| Crystal | Symmetry | System | Functional | Remark | top zone-centre optical mode [cm^-1] |
|---|---|---|---|---|---|
| monoclinic Zn$_3$Mg$_3$S$_2$Te$_3$Se | Cm | uniaxial strain ε = -2% along [010] | DFT-r2SCAN | without LO-TO splitting | 336 |
| tetragonal Co$_2$ReTi$_3$ | P4/mmm | - | HISS | without LO-TO splitting | 363 |
| tetragonal IrMo$_2$Si$_3$ | P4/mmm | (110) biaxial strain, ε = +3% | PET-OMat-S (machine-learned potential) | without LO-TO splitting | 326 |
| AlB2-type TaB2 | P6/mmm | - | rev-vdW-DF2 | without LO-TO splitting | 792 |
| Ga4AlN5 | I-4 | - | HISS | without LO-TO splitting | 743 |
| monoclinic HfCd$_2$O$_4$ | C2/m | (001) biaxial strain, ε = +1.5% | DFT-r2SCAN | without LO-TO splitting | 677 |
| orthorhombic HfSc$_2$N | Immm | - | DFT-PBEsol | without LO-TO splitting | 513 |
| cubic ordered RbTa$_{0.75}$Nb$_{0.25}$O$_3$ | Im$\bar{3}$m | - | SevenNet-0 (machine-learned potential) | without LO-TO splitting | 811 |